DFT results

formula  symmetry  system  theory  remark  result
ZnCs2Si2As4  P42/mcm, no. 132  -  r2SCAN+rVV10  -  B_0 37 GPa
Na2ICl3  P63/mmc, no. 194  -  HSE  -  calculated lowest direct bandgap 2.38 eV
HgCaSb2  P4/nmm, no. 129  -  r²SCAN  -  atomic volume 27.3 A^3/atom
BiRb3F6  R-3, no. 148  -  DD-r2SCANH with spin-orbit coupling  -  calculated electronic band gap 8.43 eV
ScGeTe  P4/nmm  no spin  r²SCAN  -  B_0 65 GPa
Pb2Fr5F9  R32, no. 155  -  HSE  -  calculated lowest direct bandgap 4.44 eV
Ta2Hf2O9  P-1, no. 2  -  GGA-PBE  -  magnetic moment per atom 0.00 μB per atom
MnFeO4H2  Fdd2, no. 43  -  PBE+U  the magnetic order is undecided  magnetic moment per atom 0.00 μB per atom